ZnHg₂Be₃S₆ (space group P3m1); r2SCAN+D4+SOC; theoretical lowest direct band-gap energy E_dir: 0.643 eV
NaYSeTe (space group R3m); PET-MAD-S 1.6+D3(BJ) (machine-learned potential); V/N: 27.7 Å³/atom
CuY₂LaO₆ (space group Pm); MS-PBEl; formation enthalpy: -2.75 eV/atom
TiGe2 (space group Fddd), on the lattice of TiSi2; r²SCAN; λ: 0.251; electronic MFP λe (T = 300 K): 14.65 nm